We ran r2SCAN on an In atom (bonded to 6 O; 2.92 Å from the defect) at interstitial H (charge -1; as a hydroxyl; nearest metals In at 2.6 Å, In at 2.7 Å, In at 2.7 Å, In at 2.8 Å and In at 2.9 Å) in amorphous In-Ga-Zn oxide (In:Ga:Zn = 10:1:1) (remark: not checked against measurements; a learned potential made the glass; it may ionize in a larger cell; metals trap two of the electrons, and in HSE06 such forms are almost never as stable as charge +1; without the cell's charged background, about 0.2 eV higher per unit of positive charge; with the core hole its sign may differ) and found that its initial-state chemical shift of the In 1s binding energy from its mean in the defect-free film is 0.12 eV and its defect-induced initial-state shift in the In 1s binding energy of the same atom is 0.09 eV. We ran optB88-vdW//r²SCAN+rVV10 on the reaction HfCp(NMe2)3 → C11H22HfN3* + H* (by C-H scission; HfCp(NMe2)3 = (cyclopentadienyl)tris(dimethylamido)hafnium) at a full inhibitor layer of methanesulfonic acid (bound by MeSO3H → CH3SO3* + ½ H2; 6.1 per nm²), less one molecule per cell, on bare tungsten(110) (1.48 nm² surface unit cell) (remark: not checked against measurements; a lower path may exist; the inhibitors move aside, over an unknown barrier) and found that its TS energy relative to separated reactants is 1.58 eV, its activation energy from the adsorbed state is 2.62 eV and its shift of the transition-state energy by the inhibitor, inhibited less uninhibited surface, each at its best site is 4.10 eV. When Mg on Si's site in 4H-SiC (space group P63mc) (in its lowest form at each charge) is calculated with DD-r²SCAN (remark: not checked against measurements), the P_min (q = 0), lowest principal value of the elastic dipole tensor P_ij (P > 0 for expansion) is 9.0 eV, the intermediate principal elastic dipole component, charge 0 (sign convention: positive = expansive) is 9.0 eV and the elastic dipole tensor, max. principal value (q = 0, > 0 for expansion) is 14.9 eV. When one impact of a neutral 15 eV Ar atom on (2×1)-reconstructed silicon (100) surface with one bromine atom bonded to each dimer atom (incident along the normal, aimed at a point 0.1 Å from the highest atom, which is Br, on a line that passes 0.10 Å from Br 2.1 Å above the top and 0.70 Å from Si at the top, slab at 0 K, depths below the host's highest atom, negative above it) is calculated with r²SCAN molecular dynamics (remark: one trajectory, not a mean), the projectile nearest-neighbour distance after 1.3 fs is 3.90 angstrom, the projectile nearest-neighbour distance after 8.9 fs is 3.25 angstrom, the projectile nearest-neighbour distance after 16.6 fs is 2.60 angstrom, the projectile nearest-neighbour distance after 24.8 fs is 1.99 angstrom, the projectile nearest-neighbour distance after 33 fs is 1.74 angstrom and the projectile nearest-neighbour distance after 48.1 fs is 2.63 angstrom. When the reaction O-H* + MoCl5 → O-MoCl4* + HCl at a full inhibitor layer of HCOOH (bound by HCOOH + OH* → CHO2* + H2O; 4.5 per nm²), less one molecule per cell, on amorphous Al2O3 with 7.2×10¹⁴ OH/cm² (1.11 nm² surface unit cell) is calculated with r²SCAN+rVV10 (remark: not checked against measurements; one patch of a glass that a learned potential made; the slab has a lower form), the TS energy relative to separated reactants is 0.56 eV, the activation energy from the adsorbed state is 2.07 eV, the shift of the transition-state energy by the inhibitor, inhibited less uninhibited surface, each at its best site is 1.88 eV, the reaction energy to the adsorbed products, relative to the separated reactants is -0.87 eV and the reaction energy to the fully separated products, referenced to the separated reactants is -0.38 eV. We ran r2SCAN on a threefold-coordinated Ga with a dangling bond, bonded to two As and one O, near the interface of Al2O3 on the Ga-terminated GaAs(001) surface (0.5 Å into the GaAs from interface 2, the lower cation-terminated (001) face of GaAs against Al2O3, total charge 0, reaction: Ga-H → bare Ga + H in a nearby bond) (remark: one path at one site in one model; not checked against measurements) and found that its energy barrier from the initial state to the transition state is 2.50 eV, its back-reaction barrier, E_b,rev is 0.24 eV and its reaction energy is 2.26 eV. We ran HSE06 on extra H atom at an interstitial site near the amorphous Al2O3/amorphous InGaZn4O7 interface (4.4 Å inside a-InGaZn4O7 from interface 2, coordinated by 1 O (q = +1) or by 1 In and 1 Zn (q = -1)) (remark: one site in one model; its depth differs with its charge) and found that its total spin magnetic moment (q = -1) is 0.00 μB, its nearest-neighbor distance of the H atom, to Zn, charge state -1 is 1.732 angstrom and its q_IAO(H), charge state -1 is -0.36 e. When the Ta_Al defect in zinc-blende AlP (space group No. 216) (growth conditions chosen to minimise the dopant's formation energy, chemical potentials of -1.85 eV (Ta) and -1.29 eV (Al) referenced to the elements) is calculated with r²SCAN with HSE06 band edges (remark: not checked against measurements), the energy of formation for net charge +2 with the electron chemical potential at the VBM is 0.95 eV, the energy of formation for net charge +1 with the electron chemical potential at the VBM is 1.75 eV, the energy of formation for net charge 0 with the electron chemical potential at the VBM is 3.13 eV, the energy of formation for net charge -1 with the electron chemical potential at the VBM is 5.72 eV and the formation energy ΔE_f with the Fermi level at the center of the bandgap is 2.89 eV. We ran ωB97M(2)//PBE0-D3(BJ) on the gas-phase reaction BiBr3 + NH3 → BiBr2(NH2) + HBr (remark: not checked against measurements) and found that its enthalpy of reaction at 298 K is 100.5 kJ mol⁻¹. When subsurface interstitial H under the Cu(111) surface (the most weakly bound atom of an adsorbed layer of 15.8 H atoms/nm² (8 per cell), with the others left on the surface, most stable site up to 2.15 Å deep) is calculated with RPBE on rescaled rev-vdW-DF2 geometries (remark: the same calculation in rev-vdW-DF2 missed its lab check on pure metals; metastable, as a structure with another adatom moved lies lower), the ΔE relative to on-surface H is 0.34 eV. We ran PBEsol on P42/nmc-phase Hf0.5Zr0.5O2 with 12.5% La and 6.25% Si cation substitution, compensated by vacancies on 3.12% of the O sites (no applied stress, one SQS realization with cell contents Hf13Zr13La4Si2O62) (remark: the same calculation in r2SCAN+rVV10 missed its lab check; the tetragonal cell is distorted, and is tetragonal only on average) and found that its average low-frequency dielectric constant at constant strain is 27.0, its minimum principal static dielectric constant (clamped, constant strain) is 25.0, its middle eigenvalue of the static dielectric tensor at fixed strain is 26.7 and its maximum principal static dielectric constant, strain-clamped is 29.2. We ran rev-vdW-DF2 on incoming F atom adsorbed on Mo(321) with 10.8 F per nm² already on the surface (1.11 nm² surface supercell) (remark: this method missed its lab check on clean surfaces) and found that its adsorption energy ΔE_ads (exothermic negative) is -4.59 eV and its adsorption energy penalty vs. the clean surface (positive = weaker binding) is 1.22 eV.